Computed values

crystal, system, method, WBI(Ga–O_leaving), central Ga atomic charge (IAO) [e], IAO partial charge of the leaving oxygen atom [e], Wiberg bond index (WBI) for the incipient Ga–F bond
first TS in the Ga-O bond-breaking reaction of HF₂⁻(aq) with the Ga₂O₃ model cluster Ga(OH)₂(H₂O)-OGa(OH)₂(H₂O), "3 further explicit waters, etchant at 1 mol/L, a path on which the metal first binds the new group; at this point: Ga-F forms", ωB97M-V/SMD//B3LYP-D4, 0.46, 1.34, -0.82, 0.15